{"formula": "bare tantalum (110) facet", "case": "etch step HBr(g) → Br (on 3 Ta) + H (on 3 Ta) (HBr breaking its H-Br bond), A = 1.23 nm² per surface cell", "xc": "rev-vdW-DF2//r2SCAN+rVV10", "remark": "not checked against measurements", "ΔE of the same dissociation (separated reactants → most stable product found, not necessarily bonded as written) [eV]": -3.62}